Computed values

r2SCAN gives an In atom (bonded to 5 O; to 6 O without the defect; 2.06 Å from the defect) at an O vacancy (charge 0; the missing O was bonded to 2 In and 2 Zn; nearest metals In at 2.1 Å, Zn at 2.1 Å, Zn at 2.6 Å, In at 3.2 Å and In at 3.5 Å) in amorphous oxide with a metal composition of In:Ga:Zn = 4:2:3 (remark: such values missed their lab check, which had only other elements; a learned potential made the glass; it may ionize in a larger cell; includes a lasting rearrangement of the glass) a C_Q (e²qQ/h) of ¹¹⁵In of 345 MHz and an asymmetry parameter η of the electric field gradient tensor of 0.19.
r2SCAN predicts that an In atom (bonded to 5 O at 2.04 to 2.24 Å) (the lower in coupling of 2 such) in amorphous InGaZnO4 (cooled at 270 K/ps) (defect-free, quenched sample 3) (remark: such values missed their lab check, which had only other elements; a learned potential made the glass) has a C_Q (e²qQ/h) of ¹¹⁵In of -234 MHz and an asymmetry parameter η of the electric field gradient tensor of 0.67.
r2SCAN gives an In atom (bonded to 6 O at 2.15 to 2.31 Å) in a-InGaO (In:Ga = 3:1) (quenched sample no. 4, free of defects) (remark: such values missed their lab check, which had only other elements; a learned potential made the glass) a C_Q (e²qQ/h) of ¹¹⁵In of 128 MHz and an asymmetry parameter η of the electric field gradient tensor of 0.31.
LAK on r2SCAN geometries gives an In atom (bonded to 6 O; 3.84 Å from the defect) at an O vacancy holding one H (charge -1; as H on metal; the missing O was bonded to 2 In and 2 Zn; nearest metals In at 1.3 Å, In at 1.7 Å, In at 2.8 Å, Zn at 3.8 Å and Ga at 3.8 Å) in amorphous In-Ga-Zn oxide (In:Ga:Zn = 3:1:2) (remark: such values missed their lab check, which had only other elements; a learned potential made the glass; metals trap two of the electrons, and in HSE06 such forms are almost never as stable as charge +1) a C_Q (e²qQ/h) of ¹¹⁵In of -160 MHz.
LAK on r2SCAN geometries gives an In atom (bonded to 4 O and 1 H; to 5 O without the defect; 1.84 Å from the defect) at interstitial H (charge -1; as H on metal; nearest metals Zn at 1.7 Å, In at 1.8 Å, In at 3.1 Å, Zn at 3.1 Å and In at 3.3 Å) in a-InZnO (In:Zn = 1:1) (remark: such values missed their lab check, which had only other elements; a learned potential made the glass; usually not the lowest form at this charge; includes a lasting rearrangement of the glass) a C_Q (e²qQ/h) of ¹¹⁵In of 119 MHz.
r2SCAN predicts that an In atom (bonded to 6 O at 2.11 to 2.62 Å) in amorphous oxide with a metal composition of In:Ga:Zn = 2:1:1 (quenched sample no. 6, free of defects) (remark: such values missed their lab check, which had only other elements; a learned potential made the glass) has a C_Q (e²qQ/h) of ¹¹⁵In of 320 MHz and an asymmetry parameter η of the electric field gradient tensor of 0.66.
HSE06 on r2SCAN geometries predicts that an In atom (bonded to 6 O at 2.10 to 2.38 Å) in In2O3 in the amorphous state (quenched sample no. 4, free of defects) (remark: such values missed their lab check, which had only other elements; a learned potential made the glass; the sign means little, as η is near 1) has a C_Q (e²qQ/h) of ¹¹⁵In of -155 MHz.
LAK on r2SCAN geometries gives an In atom (bonded to 5 O; 3.96 Å from the defect) at interstitial H (charge -1; as H on metal; nearest metals Zn at 1.6 Å, Zn at 1.9 Å, In at 2.7 Å, Zn at 2.9 Å and Zn at 2.9 Å) in a-InZnO (In:Zn = 1:3) (remark: such values missed their lab check, which had only other elements; a learned potential made the glass; usually not the lowest form at this charge; includes a lasting rearrangement of the glass) a C_Q (e²qQ/h) of ¹¹⁵In of -116 MHz.